Simulation summary

formula & symmetry & case & method & remark & result & measured \\
\hline
B$_7$NP$_6$ & R3, no. 146 & - & TASK & - & calculated band gap E$_g$ 1.87 eV & - \\
Ga$_2$AlZr$_6$N$_3$ & C2/m, no. 12 & - & DFT-PBEsol & - & lowest zone-centre optic mode frequency (negative when imaginary) 84.58 cm⁻¹ & - \\
TaSb4 & C2/c & on the lattice of VSb4 & DFT-r2SCAN & doubtful: it relaxed to a cell whose proportions differ from the given one's by over 8% & density of states within about 0.2 eV of the Fermi energy 0.485 states/eV per atom & - \\
H$_2$Cl$_3$ & Fdd2, no. 43 & - & r2SCAN+D3(BJ) & - & density of states within about 0.2 eV of the Fermi energy 0.472 states/eV per atom & - \\
ZrTi$_2$C & P6$_3$/mmc, no. 194 & - & DFT-HSE06 & - & V/N 15.5 A^3/atom & - \\
Bi2S2Te & C2/m & - & LDA (VWN) & - & orientationally averaged effective hole mass (harmonic average) 0.967 m_e & - \\
zirconium germanate & I4$_1$/amd, no. 141 & - & DFT-r2SCAN & - & ΔH$_f$ -2.78 eV per atom & - \\
Zr$_3$Sc & P4/mmm, no. 123 & - & DFT-PBEsol & doubtful & room-temperature resistivity 86.4 uOhm cm & - \\
ordered Ga$_{0.625}$Sc$_{0.375}$N & P3m1, no. 156 & - & DFT-r2SCAN & - & orientationally averaged effective hole mass (harmonic average) 0.687 m_e & - \\
sodium iodate & Pmn2$_1$, no. 31 & - & GW (G0W0 from r2SCAN) & doubtful: the step to a band edge, which was taken from another method's bands, may not hold here & optical absorption threshold at 10 per micron 4.306 eV; reflectance at 589 nm 10.37 %; refractive index at 589 nm 1.950; refractive index at 193 nm 1.989; imaginary part of the refractive index at 193 nm 0.935 & NaIO3 (orthorhombic, Pnma): refractive index = 1.74 (at 589 nm, greatest principal value) \\
CuAgZnSiS4 & I-4 & - & DFT-PBEsol & - & V/N 18.8 A^3/atom & - \\
PbLi$_2$GeCl$_6$ & R3, no. 146 & - & HISS & - & electron band mass 1.11 m_e & - \\
ZnBe$_4$Se$_5$ & R3m, no. 160 & - & DFT-PBEsol & - & extraordinary minus ordinary refractive index 0.019 & - \\
niobium diphosphide & C2/m, no. 12 & uniaxially strained by +3.6% along [010] & r2SCAN+rVV10 & - & elastic strain energy 14.45 meV per atom; uniaxial stress (tension positive) 7.732 GPa & - \\
Hg$_2$CdZnSeTe$_3$ & Pmm2, no. 25 & - & MS2 & doubtful: it includes the strain energy of another functional's geometry & energy relative to the composition-weighted average of Cd$_2$Hg$_2$SeTe$_3$ and Zn$_2$Hg$_2$SeTe$_3$ in their Pmm2 forms 7.808 meV per atom & - \\
BaAg3Sn & Fmm2 & - & optB88-vdW & - & density of states within about 0.4 eV of the Fermi energy 0.440 states/eV per atom & - \\